DFT results

Compound & Space group & Case & Theory & Remark & Result \\
\hline
hydroxylated wurtzite ZnO(0001), with 5.6 bridging OH per nm² & - & Si atom (bonded to H and 3 Cl, and to O of the surface) of intact adsorbed SiHCl3, coverage 0.92 per nm² & r2SCAN on r2SCAN+rVV10 geometries & the slab has an unscreened polarization field; at best metastable, as a reacted form is lower; a bond of the surface opens & net Bader charge of the silicon atom in the ground state 2.85 e; Q_Bader of Si (final state, incl. core-hole charge) 2.20 e; Bader electrons gained by the adsorbate upon core-hole creation (overestimates the charge transfer) 0.31 \\
bare Pnma-NiSi(010) (shortest cell edge along b) & - & surface Si atom (bonded to 4 Ni and Si, and to Ru of the adsorbate; 0.2 Å above the adsorbate-free surface's top heavy atom; one of 2 alike) beside intact adsorbed RuCp2, adsorbate coverage of 0.89 per nm² & r2SCAN on r2SCAN+rVV10 geometries & the thin slab distorts; the surface is metastable, as it has a lower form; partly dissociated, with a bond stretched by over 18% & net Bader charge of the silicon atom in the ground state 0.40 e; Q_Bader of Si (final state, incl. core-hole charge) -0.40 e; highest minus lowest initial-state Si 2p3/2 core-level shift (CLS) among like atoms 0.07 eV \\
amorphous Si2N2O terminated with 1.7 NH2, 3.4 OH and 3.4 NH per nm² & - & surface Si atom (bonded to 2 O and N, and to C of the adsorbate; 1.7 Å below the adsorbate-free surface's top heavy atom) beside reacted CO (turned into CH2NO (with NH2 from the slab, on Si)), adsorbate coverage of 0.85 per nm² & r2SCAN on r2SCAN+rVV10 geometries & one small patch, and a learned potential made the glass; the surface is metastable, as it has a lower form; other products may be lower & net Bader charge of the silicon atom in the ground state 3.08 e; Q_Bader of Si (final state, incl. core-hole charge) 2.87 e \\
clean C54 TiSi2(001) surface & - & surface Si atom (bonded to 3 Si and 4 Ti, and to O of the adsorbate; level with the adsorbate-free surface's top heavy atom) beside intact adsorbed SO2, adsorbate coverage of 0.64 per nm² & r2SCAN on r2SCAN+rVV10 geometries & the thin slab distorts; the surface is metastable, as it has a lower form; at best metastable, as a reacted form is lower & net Bader charge of the silicon atom in the ground state 0.07 e; Q_Bader of Si (final state, incl. core-hole charge) -0.49 e \\
Si atom inserted into amorphous Ni60Nb40 & - & starting positions at the largest voids, after relaxation, mean over sites & r²SCAN & a learned potential made the glass & QB(Si), relaxed site -0.18 e; Bader atomic volume of Si in the relaxed resting position 13.2 Å3; Si magnetic moment at the energy minimum 0 μ_B; nearest-neighbor distance of Si in the relaxed structure 2.25 angstrom \\
B3 AlAs & - & vacancy on the As sublattice next to substitutional Si on the Al site (VAs–SiAl), charge 0, atom: Si with 3 As at 2.46 Å, part of the defect & r²SCAN & the vacancy's electrons may be shared out unevenly & net Bader charge on Si in the ground state 0.58 e \\
p(2×2) asymmetric-dimer reconstruction of clean Ge(100) & - & Si atom (in Cl2Si; bonded to 2 Cl, and to 2 Ge of the surface) of the adsorbed product of the step SiCl3* → SiCl2* + Cl* (earlier: Si2Cl6 dissociates at its bond to SiCl3; SiCl3 = trichlorosilyl), adsorbate coverage of 0.78 per nm² & r2SCAN on r2SCAN+rVV10 geometries & the product may have lower forms & net Bader charge of the silicon atom in the ground state 1.54 e; Q_Bader of Si (final state, incl. core-hole charge) 0.87 e; Bader electrons gained by the adsorbate upon core-hole creation (overestimates the charge transfer) 0.97 \\
TiTaN2 & No. 141 & vacancy-mediated migration of Si, ordered-alloy cell, substitutional defect at N as a complex with a N monovacancy & r²SCAN & - & QTAIM (Bader) net atomic charge of Si at the saddle point -1.22 e; magnetic moment of Si at the transition state 0 μ_B; transition-state relaxation volume 15.0 Å3; minimum Si-Ti distance at the transition state 2.30 angstrom; minimum Si-Ta distance at the transition state 2.35 angstrom; minimum Si-N distance at the transition state 2.95 angstrom \\
hydroxylated MgO(111) (13.1 bridging OH/nm²) & - & Si atom (bonded to 2 H and 2 Cl, and to O of the surface) of intact adsorbed SiH2Cl2, adsorbate coverage of 1.09 per nm² & r2SCAN on r2SCAN+rVV10 geometries & at best metastable, as a reacted form is lower; a bond of the surface opens & net Bader charge of the silicon atom in the ground state 2.79 e; Q_Bader of Si (final state, incl. core-hole charge) 2.17 e; Bader electrons gained by the adsorbate upon core-hole creation (overestimates the charge transfer) 0.26 \\
4H-SiC & No. 186 & vacancy on the C sublattice next to substitutional Al on the Si site (VC–AlSi), 4H phase, q = -1, C and Si lattice sites with 4 C–Si distances of 1.88–1.90 Å and 4 Si–C distances of 1.88–1.89 Å, respectively & r²SCAN & the ground state's spin is unsure; the vacancy's electrons may be shared out unevenly & Bader atomic charge at a single Si site (distance to defect centre: 2.2 Å) 1.53 e; Si Bader charge averaged over 2 atoms located 2.3 Å from the center of the defect 1.92 e; Bader atomic charge at a single C site (distance to defect centre: 2.4 Å) -2.75 e; C Bader charge averaged over 2 atoms located 2.5 Å from the center of the defect -2.77 e; Bader atomic charge at a single C site (distance to defect centre: 3.0 Å) -2.76 e; C Bader charge averaged over 2 atoms located 3.1 Å from the center of the defect -2.65 e \\
HfSiO4 & No. 141 & H interstitial defect next to substitutional Ti on the Hf site (H(i)–Ti(Hf)), charge +1, atom: Si with 4 O at 1.60 to 1.71 Å, 2.2 Å from the defect & r²SCAN & - & net Bader charge on Si in the ground state 3.18 e; Bader charge difference Δq of Si (defective minus pristine crystal) -0.01 e \\
Mo(110)-(2×1) with 0.5 ML of O in threefold hollow sites & - & Si atom (in C8H21N2Si; bonded to H and 2 N, and to O of the surface) of reacted SiH2(NEt2)2 (split into C8H21N2Si (on O) and H (on Mo)), adsorbate coverage of 0.55 per nm² & r2SCAN on r2SCAN+rVV10 geometries & other products may be lower & net Bader charge of the silicon atom in the ground state 3.00 e; Q_Bader of Si (final state, incl. core-hole charge) 2.80 e; Bader electrons gained by the adsorbate upon core-hole creation (overestimates the charge transfer) 0.41 \\
bare Si0.5Ge0.5(100) in the p(2×2) buckled-dimer reconstruction & - & surface Si atom (bonded to 3 Ge, and to Cl of the adsorbate; 0.6 Å below the adsorbate-free surface's top heavy atom) beside intact adsorbed TaCl5, adsorbate coverage of 0.82 per nm² & r2SCAN on r2SCAN+rVV10 geometries & one random arrangement of the alloy; partly dissociated, with a bond stretched by over 18% & net Bader charge of the silicon atom in the ground state 0.72 e; Q_Bader of Si (final state, incl. core-hole charge) -0.04 e \\